Calculated properties

- amorphous As18Te67.2Se14.8: HSE06 (remark: a learned potential made the glass) theoretical bandgap without tail states 1.27 eV
- amorphous arsenic-tellurium-selenium (59 at.% As, 7.8 at.% Te and 33.2 at.% Se): HSE06 (remark: a learned potential made the glass) theoretical bandgap without tail states 1.86 eV
- amorphous Ge22S78: r2SCAN+D3 (remark: a learned potential made the glass) theoretical bandgap without tail states 2.57 eV
- amorphous germanium-selenium (37 at.% Ge and 63 at.% Se): HSE06 (remark: a learned potential made the glass) theoretical bandgap without tail states 2.16 eV